Calculated properties

Q: What does DFT-PBEsol give for indium gallium nitride (InGaN₂) [No. 8]?
A: The lattice constant a is 12.37 Å, the b is 3.347 Å, the unit-cell parameter c is 8.008 Å, the ρ_calc is 6.618 g/cc, the average distance from each atom to its closest neighbor is 1.996 Å and the ∠(a, c) of the conventional cell is 105.1 degrees.

Q: What does DFT-PBEsol give for InGa2Sb3 [P3m1] (remark: doubtful)?
A: The C44 is 23.03 GPa, the Voigt-Reuss-Hill Poisson ratio ν_VRH is 0.293, the theoretical Vickers hardness (Hv, empirical model) is 3.473 GPa, the longitudinal sound velocity vl (polycrystalline) is 3.743 km s⁻¹, the transverse sound velocity vt of the polycrystalline aggregate is 2.025 km s⁻¹ and the Debye temperature ΘD from the average sound velocity is 215.2 K.

Q: What does RPBE give for tungsten molybdenum oxide (W₂MoO₉) [No. 123]?
A: The electronic DOS in a window of about ±0.4 eV centered on the Fermi energy is 0.093 states/eV per atom.

Task: estimate the DFT-PBEsol result for Ge₃Mo₂Si₅Ta₂ [No. 38].
Answer: electronic DOS in a window of about ±0.4 eV centered on the Fermi energy 0.286 states/eV per atom